DFT results

K3SbSe3 in R3m by LDA → hole effective mass m$_h$* harmonically averaged over directions 1.057 m₀